DFT results

According to HSE06, LuScH2O2Se2 (Pm) has a mass density of 5.610 g/cc, a mean distance to the closest neighbouring atom of 1.726 Å, a mean nearest-neighbour (NN) distance of lutetium for a coordination number of 3 of 2.301 Å and a mean nearest-neighbour (NN) distance of scandium for a coordination number of 3 of 2.223 Å.
According to HSE06, BaSrPBr (R3m) has a cell volume per atom of 35 Å3/atom.
According to vdW-DF-cx, a (11-20)-oriented Ag3Cu surface (R-3m) (thickness t = 7.0 Å) (remark: doubtful: it includes the strain energy of another functional's geometry) has a surface energy σ of 1.5 J/m^2.
At the r2SCAN+D4 level, a (010)-oriented Na2TlAs surface (P2_1/m) (thickness t = 11.3 Å) shows a surface energy σ of 0.5 J/m^2.
According to TM, CdSe (Fm-3m) (remark: doubtful: the average over energy may be far from the value at the Fermi level itself, and can even change the other way) has an average DOS within approximately ±0.4 eV of the Fermi level of 0.297 states/eV per atom.
At the SevenNet-l3i5 (machine-learned potential) level, PdZn5 (Amm2) shows an isotropic shear modulus μ (Hill approximation) of 14.85 GPa, a VRH Young's modulus of 42.46 GPa, a Poisson's ratio (Voigt–Reuss–Hill average) of 0.429, a speed of sound (longitudinal, polycrystalline) of 3.849 km/s, a transverse wave speed cT in a polycrystalline solid of 1.353 km/s and a Debye temperature from elastic constants of 186.5 K.
At the PBEsol level, a (010)-oriented Au3Ge2 surface (P-1) (thickness t = 15.8 Å) shows a surface energy σ of 0.7 J/m^2.
At the CAM-B3LYP level, a neutral Te-on-In antisite defect (site 2 of 7) in In7GaTe3Se5 (P3m1) (48-atom simulation cell) shows a computed largest gap near EF of 2.696 eV, a computed E_LUMO − E_HOMO of 2.696 eV, a total spin moment per cell of 1 μ_B and a largest atomic spin magnetic moment of 0.427 μ_B.
According to PBEsol, Ag on the Au site in Ba5Au2Ga (Fmmm) (1 in every 8 substituted) has a substitution energy of 1.0 eV.
According to PBEsol, the neutral H interstitial in BaAu2GaAl (I-4m2) (25-atom simulation cell, with respect to the elemental phases) has a formation enthalpy of -0.2 eV.
At the PBEsol level, CsTiO6I (P312) shows an electron band mass of 0.77 m_e.
At the LDA level, RbCaBrI2 (P2_1/m) shows a computed largest gap near EF of 3.769 eV and a computed E_LUMO − E_HOMO of 3.769 eV.
According to r²SCAN, Sc3CuZnCd2Si2 (Amm2) has an average DOS within approximately ±0.4 eV of the Fermi level of 0.333 states/eV per atom and a Sc3CuZn3Si2–Sc3CuCd3Si2 mixing energy (P-62m endmembers as reference) of 4.281 meV per atom.
At the PBEsol level, the (110) surface of V3Mo2Ru (P4/mmm) (8.5 Å film) shows a work function of 4.7 eV.
At the rVV10 level, a neutral Se vacancy (site 2 of 5) in Nb2Se9 (C2/c) (44-atom simulation cell, Se-rich chemical potentials) shows a formation enthalpy of 0.7 eV.
At the PBEsol level, a (010)-oriented Sc2Te3 surface (C2/c) (thickness t = 12.2 Å) shows an electron affinity of 4.4 eV.
At the HSE06 level, neutral interstitial C in ordered Ge1.5Si3.5C (P3m1) (36-atom simulation cell) (remark: doubtful: the cells may differ in a second way, such as a distortion that only some of them made, so their differences needn't come from the stated change) shows an average DOS within approximately ±0.4 eV of the Fermi level of 0.094 states/eV per atom.
According to HSE06, a (010)-oriented Ga2Al3AsSb4 surface (Cm) (thickness t = 4.3 Å) has a computed minimum direct band gap of 2.054 eV.
According to PBEsol, a neutral Mg vacancy in Mg2PbF6 (P-31m) (27-atom simulation cell, with respect to the elemental phases) has a formation enthalpy of 10.2 eV.
According to HSE06, a slab model of the (11-20) surface of Sc2SnN (approximately 10 Å thick, indexed in the ordered unit cell, with Lu on the outermost Sc sites) has a work function of 3.0 eV.
According to r²SCAN, Nb3Se12I (P4/mnc) has a formation energy of -0.7 eV atom⁻¹.
According to r2SCAN+D3(BJ), In2AlGaO6 (Cm) has a mean nearest-neighbour (NN) distance of gallium for a coordination number of 4 of 1.867 Å and a mean nearest-neighbour (NN) distance of aluminum for a coordination number of 4 of 1.795 Å.
At the MACE-MPA-0 (machine-learned potential) level, a (010)-oriented TeO2 surface (Fdd2) (thickness t = 13.2 Å) shows a surface energy σ of 0.5 J/m^2.
At the MS-PBEl level, Ti2MoCo (P4/mmm) shows an average DOS within approximately ±0.4 eV of the Fermi level of 0.842 states/eV per atom, a spin polarization ratio near the Fermi energy of 5.93 % and a largest atomic spin magnetic moment of 1.092 μ_B.